Computed values

an N dangling bond (backed by two Ga and one Al) near the interface of SiO2 on the polar faces of Al0.25Ga0.75N, 0.8 Å into the Al0.25Ga0.75N from interface 2, the N face, (000-1), of Al0.25Ga0.75N against SiO2, total charge 0, reaction: N-H → bare N + H on a nearby anion
functional: HSE06 + transition-state theory with a kT/h prefactor
remark: one path at one site in one model; not checked against measurements
log10 of the zero-point-corrected forward rate per second (at 125 °C): -3.1
log10 of the zero-point-corrected forward rate per second (at 400 °C): 3.7

silicon dangling bond back-bonded to three oxygen atoms near the interface of SiO₂ with Si₀.₇₅Ge₀.₂₅(001) coherently strained to Si, 3.6 Å into the amorphous SiO2 from interface 2, total charge 0, reaction: Si-H + NH3 → Si-NH2 + H2
functional: r2SCAN + transition-state theory with a kT/h prefactor
remark: one path at one site in one model; the reactants have a lower arrangement; not checked against measurements
log10 of the zero-point-corrected forward rate per second (at 125 °C): -2.4
log10 of the zero-point-corrected forward rate per second (at 400 °C): 4.1

oxygen vacancy near the interface between a HfO₂/SiO₂ stack and Si₀.₅Ge₀.₅(001) strained to the silicon lattice, 0.3 Å into the Si0.5Ge0.5 from interface 1, the upper (001) face of Si0.5Ge0.5 against SiO2, total charge +1, reaction: Si-H-Si → Si-Si + H on a nearby anion
functional: HSE06 + transition-state theory with a kT/h prefactor
remark: one path at one site in one model; not checked against measurements
log10 of the zero-point-corrected forward rate per second (at 125 °C): -14.0
log10 of the zero-point-corrected forward rate per second (at 400 °C): -2.8

an O dangling bond (backed by one Al and one H) near the interface of amorphous Al2O3 on monolayer WSe2, 0.9 Å into the amorphous Al2O3 from interface 2, total charge 0, reaction: O-H + H′2 → O-H′ + HH′
functional: HISS + transition-state theory with a kT/h prefactor
remark: one path at one site in one model; an end point may not be fully relaxed; more than one step, with one saddle converged; not checked against measurements
log10 of the zero-point-corrected forward rate per second (at 125 °C): -8.5
log10 of the zero-point-corrected forward rate per second (at 400 °C): 0.5
log10 of the zero-point-corrected reverse rate per second (at 125 °C): -8.5
log10 of the zero-point-corrected reverse rate per second (at 400 °C): 0.5

a Si dangling bond (backed by three C) near the interface of SiO2 on the polar faces of 4H-SiC, 0.8 Å into the 4H-SiC from interface 1, the Si face, (0001), of 4H-SiC against SiO2, total charge 0, reaction: among the atoms of Si-H + H2S, a step that breaks Si-H and S-H and forms Si-H, Si-S and O-H
functional: HISS + transition-state theory with a kT/h prefactor
remark: one path at one site in one model; a more direct path may be much lower; not checked against measurements
log10 of the zero-point-corrected forward rate per second (at 125 °C): -7.2
log10 of the zero-point-corrected forward rate per second (at 400 °C): 1.2
log10 of the zero-point-corrected reverse rate per second (at 125 °C): 6.4
log10 of the zero-point-corrected reverse rate per second (at 400 °C): 9.3

O vacancy close to the Si(001)/Si₄O₅N₂ interface, 1.3 Å into the Si from interface 2, total charge +1, reaction: Si-H-Si → Si-Si + H on a nearby anion
functional: r2SCAN + transition-state theory with a kT/h prefactor
remark: one path at one site in one model; not checked against measurements
log10 of the zero-point-corrected forward rate per second (at 125 °C): -3.8
log10 of the zero-point-corrected forward rate per second (at 400 °C): 3.3

a Ge dangling bond (backed by two Ge and one O) near the interface of Al2O3 on Ge(001), 0.3 Å into the Ge from interface 2, the lower (001) face of Ge against Al2O3, total charge 0, reaction: Ge-H + H′2 → Ge-H′ + HH′
functional: r2SCAN + transition-state theory with a kT/h prefactor
remark: one path at one site in one model; more than one step, with one saddle converged; not checked against measurements
log10 of the zero-point-corrected forward rate per second (at 125 °C): -7.7
log10 of the zero-point-corrected forward rate per second (at 400 °C): 0.9
log10 of the zero-point-corrected reverse rate per second (at 125 °C): -7.7
log10 of the zero-point-corrected reverse rate per second (at 400 °C): 0.9

normal Hf–O bond near the HfO₂/InP interface on the In-terminated (001) face, 3.0 Å into the amorphous HfO2 from interface 1, the upper cation-terminated (001) face of InP against HfO2, total charge 0, reaction: Hf-O + H2 → Hf-H + H-O
functional: HISS + transition-state theory with a kT/h prefactor
remark: one path at one site in one model; the bonds that change differ from those named; may include a change elsewhere in the stack; not checked against measurements
log10 of the zero-point-corrected forward rate per second (at 125 °C): 5.7
log10 of the zero-point-corrected forward rate per second (at 400 °C): 8.9
log10 of the zero-point-corrected reverse rate per second (at 125 °C): 4.7
log10 of the zero-point-corrected reverse rate per second (at 400 °C): 8.3

triply O-backbonded Ge dangling bond near the interface of nitrogen-incorporated GeO₂ on Ge(001), 5.1 Å into the amorphous GeO2 from interface 1, total charge 0, reaction: Ge• + HCl → Ge-Cl + H
functional: r2SCAN + transition-state theory with a kT/h prefactor
remark: one path at one site in one model; the released atom ends up bonded, not free; not checked against measurements
log10 of the zero-point-corrected forward rate per second (at 125 °C): 3.9
log10 of the zero-point-corrected forward rate per second (at 400 °C): 7.8
log10 of the zero-point-corrected reverse rate per second (at 125 °C): 1.0
log10 of the zero-point-corrected reverse rate per second (at 400 °C): 6.1

an N dangling bond (backed by two Si and one Ga) near the interface of Si3N4 on the polar faces of Al0.25Ga0.75N, 1.5 Å into the amorphous Si3N4 from interface 1, the metal face, (0001), of Al0.25Ga0.75N against Si3N4, total charge 0, reaction: N-H + H′2 → N-H′ + HH′
functional: HISS + transition-state theory with a kT/h prefactor
remark: one path at one site in one model; not checked against measurements
log10 of the zero-point-corrected forward rate per second (at 125 °C): -6.1
log10 of the zero-point-corrected forward rate per second (at 400 °C): 1.9
log10 of the zero-point-corrected reverse rate per second (at 125 °C): -6.1
log10 of the zero-point-corrected reverse rate per second (at 400 °C): 1.9

SiO₂ on a Si(001) substrate (model #2), Si dangling bond (backed by three Si, a model of the Pb1 centre) near the interface, 1.1 Å into the Si from interface 2, total charge 0, reaction: Si• + HF → Si-F + H
functional: r2SCAN + transition-state theory with a kT/h prefactor
remark: one path at one site in one model; the released atom ends up bonded, not free; an end point may not be fully relaxed; not checked against measurements
log10 of the zero-point-corrected forward rate per second (at 125 °C): -0.9
log10 of the zero-point-corrected forward rate per second (at 400 °C): 5.0

silicon dangling bond back-bonded to three silicon atoms near the interface of HfO₂ with Si(001), 0.6 Å into the Si from interface 1, the upper (001) face of Si against HfO2, total charge -1, reaction: Si-H → H in one of that atom's back bonds
functional: HISS + transition-state theory with a kT/h prefactor
remark: one path at one site in one model; a carrier stays in the bands, so the reacting atoms have another charge; the same calculation in HSE06 missed its lab check
log10 of the zero-point-corrected forward rate per second (at 125 °C): -7.3
log10 of the zero-point-corrected forward rate per second (at 400 °C): 1.2

O vacancy near the interface of an amorphous HfO₂ layer on a MoS₂ monolayer, 3.1 Å into the amorphous HfO2 from interface 1, total charge +2, reaction: among the atoms of H in the O vacancy + H on a nearby anion, a step that breaks O-H and forms Hf-H, O-H and O-H
functional: HSE06+D3(BJ) + transition-state theory with a kT/h prefactor
remark: one path at one site in one model; a more direct path may be much lower; not checked against measurements
log10 of the zero-point-corrected forward rate per second (at 125 °C): -7.8
log10 of the zero-point-corrected forward rate per second (at 400 °C): 0.9
log10 of the zero-point-corrected reverse rate per second (at 125 °C): -4.5
log10 of the zero-point-corrected reverse rate per second (at 400 °C): 2.8

Ga dangling bond with two Sb and one O back-bond near the Al₂O₃/Ga-terminated GaSb(001) interface, 0.2 Å into the GaSb from interface 1, the upper cation-terminated (001) face of GaSb against Al2O3, total charge +1, reaction: Ga-H + H on an anion → bare Ga + H2
functional: HISS + transition-state theory with a kT/h prefactor
remark: one path at one site in one model; the reactants have a lower arrangement; not checked against measurements
log10 of the zero-point-corrected forward rate per second (at 125 °C): 8.6
log10 of the zero-point-corrected forward rate per second (at 400 °C): 10.6

unsaturated bond on a Ga atom bonded to three N atoms, close to the interface of SiO₂ on GaN(1-100), 0.7 Å into the GaN from interface 2, total charge 0, reaction: Ga• + HF → Ga-F + H
functional: HISS + transition-state theory with a kT/h prefactor
remark: one path at one site in one model; an end point may not be fully relaxed; more than one step, with one saddle converged; not checked against measurements
log10 of the zero-point-corrected forward rate per second (at 125 °C): -5.8
log10 of the zero-point-corrected forward rate per second (at 400 °C): 2.1
log10 of the zero-point-corrected reverse rate per second (at 125 °C): 0.5
log10 of the zero-point-corrected reverse rate per second (at 400 °C): 5.8

V_O near the a-La₂O₃/a-SiO₂ interface, 1.2 Å into the amorphous SiO2 from interface 1, total charge 0, reaction: Si-Si + H2O → Si-OH + H-Si
functional: r2SCAN + transition-state theory with a kT/h prefactor
remark: one path at one site in one model; a route with other bond changes is lower; the reactants have a lower arrangement; not checked against measurements
log10 of the zero-point-corrected forward rate per second (at 125 °C): -5.6
log10 of the zero-point-corrected forward rate per second (at 400 °C): 2.2

silicon dangling bond back-bonded to three silicon atoms near the interface of HfSiO₄ with Si(001), 0.5 Å into the Si from interface 2, the lower (001) face of Si against HfSiO4, total charge 0, reaction: Si-H → H in one of that atom's back bonds
functional: r2SCAN + transition-state theory with a kT/h prefactor
remark: one path at one site in one model; the same calculation in HSE06 missed its lab check
log10 of the zero-point-corrected forward rate per second (at 125 °C): -6.4
log10 of the zero-point-corrected forward rate per second (at 400 °C): 1.7

unsaturated bond on a Ga atom bonded to three N atoms, close to the interface of Al₂SiO₅ on GaN(0001), 0.9 Å into the GaN from interface 1, the Ga face, (0001), of GaN against Al2SiO5, total charge 0, reaction: Ga-H → bare Ga + H on a nearby anion
functional: r2SCAN + transition-state theory with a kT/h prefactor
remark: one path at one site in one model; not checked against measurements
log10 of the zero-point-corrected forward rate per second (at 125 °C): -12.3
log10 of the zero-point-corrected forward rate per second (at 400 °C): -1.8

an O vacancy near the interface of amorphous HfO2 on amorphous SiO2 (model 2), 5.3 Å into the amorphous SiO2 from interface 1, total charge 0, reaction: Si-Si + H2O → Si-OH + H-Si
functional: r2SCAN + transition-state theory with a kT/h prefactor
remark: one path at one site in one model; not checked against measurements
log10 of the zero-point-corrected forward rate per second (at 125 °C): 2.0
log10 of the zero-point-corrected forward rate per second (at 400 °C): 6.7
log10 of the zero-point-corrected reverse rate per second (at 125 °C): -22.1
log10 of the zero-point-corrected reverse rate per second (at 400 °C): -7.5

oxygen vacancy (V_O) close to the interface of SnO(001) with amorphous Al₂O₃, 1.7 Å into the amorphous Al2O3 from interface 1, total charge +1, reaction: H in the O vacancy → the vacancy + H on a nearby anion
functional: HSE06+D3(BJ) + transition-state theory with a kT/h prefactor
remark: one path at one site in one model; not checked against measurements
log10 of the zero-point-corrected forward rate per second (at 125 °C): -14.4
log10 of the zero-point-corrected forward rate per second (at 400 °C): -3.0

SiO2 on Si0.5Ge0.5(001) strained to Si, Si dangling bond (backed by two Si and one Ge, a model of the Pb1 centre) near the interface, 1.0 Å into the Si0.5Ge0.5 from interface 1, total charge 0, reaction: Si-H → bare Si + H on a nearby anion
functional: RPBE + transition-state theory with a kT/h prefactor
remark: one path at one site in one model; the same calculation in HSE06 missed its lab check
log10 of the zero-point-corrected forward rate per second (at 125 °C): -18.4
log10 of the zero-point-corrected forward rate per second (at 400 °C): -5.4
log10 of the zero-point-corrected reverse rate per second (at 125 °C): 10.4
log10 of the zero-point-corrected reverse rate per second (at 400 °C): 11.7

three-coordinated Ge defect (2 × Ge, 1 × O neighbors) near the interface of Ge(001) with HfO₂, 0.4 Å into the Ge from interface 2, the lower (001) face of Ge against HfO2, total charge 0, reaction: Ge-H → H in one of that atom's back bonds
functional: HSE06 + transition-state theory with a kT/h prefactor
remark: one path at one site in one model; not checked against measurements
log10 of the zero-point-corrected forward rate per second (at 125 °C): -5.4
log10 of the zero-point-corrected forward rate per second (at 400 °C): 2.3
log10 of the zero-point-corrected reverse rate per second (at 125 °C): 5.9
log10 of the zero-point-corrected reverse rate per second (at 400 °C): 9.0

an O vacancy near the interface of Al2O3 on As-terminated GaAs(001), 1.8 Å into the amorphous Al2O3 from interface 1, the upper As-terminated (001) face of GaAs against Al2O3, total charge +2, reaction: H in the O vacancy + H on a nearby anion → the vacancy + H2
functional: r2SCAN + transition-state theory with a kT/h prefactor
remark: one path at one site in one model; a carrier stays in the bands, so the reacting atoms have another charge; a lower spin state wasn't relaxed; not checked against measurements
log10 of the zero-point-corrected forward rate per second (at 125 °C): 3.2
log10 of the zero-point-corrected forward rate per second (at 400 °C): 7.4
log10 of the zero-point-corrected reverse rate per second (at 125 °C): -18.7
log10 of the zero-point-corrected reverse rate per second (at 400 °C): -5.6

O vacancy near the interface of an amorphous HfO₂ layer on a WS₂ monolayer, 1.6 Å into the amorphous HfO2 from interface 2, total charge +1, reaction: H in the O vacancy → the vacancy + H on a nearby anion
functional: HSE06+D3(BJ) + transition-state theory with a kT/h prefactor
remark: one path at one site in one model; may include a change elsewhere in the stack; not checked against measurements
log10 of the zero-point-corrected forward rate per second (at 125 °C): -21.1
log10 of the zero-point-corrected forward rate per second (at 400 °C): -7.0